With r2SCAN, we obtain for the dilute limit of S doping in Pd3B (Pnma) (remark: it replaces B) a heat of solution at saturation of 0.58 eV and a change of volume of 9.0 Å³ per solute atom. Calculations on dilute Zr_{Nb} in NbN (Fm-3m) with r2SCAN yield a heat of solution at saturation of -0.29 eV and a change of volume of 3.5 Å³ per solute atom. With r2SCAN, we obtain for dilute O_{C} in MoYC2 (Pnma) a heat of solution at saturation of 0.75 eV and a change of volume of -1.0 Å³ per solute atom. With r2SCAN, we obtain for the dilute limit of Bi doping in Fe9LaSi4 (I4/mcm) (remark: it replaces Si) a heat of solution at saturation of 3.14 eV and a change of volume of 17.7 Å³ per solute atom.